Calculated properties

Within MACE-MPA-0 (machine-learned potential), La2YNbO7 in Ama2 (remark: doubtful: the cell and its end members may not have kept one structure) is found to have a mixing energy relative to La3NbO7 and Y3NbO7 in the Cmcm structure of -10.91 meV per atom.
LaY5Nb2O14 in C2/m was studied in MACE-MPA-0 (machine-learned potential) (remark: doubtful: the cell and its end members may not have kept one structure), where its mixing energy relative to La3NbO7 and Y3NbO7 in the Cmcm structure equals -15.29 meV per atom.
LaY2NbO7 in Cmcm was studied in SevenNet-0+D3(BJ) (machine-learned potential) (remark: doubtful: the cell and its end members may not have kept one structure), where its mixing energy relative to La3NbO7 and Y3NbO7 in the Cmcm structure equals -26.61 meV per atom.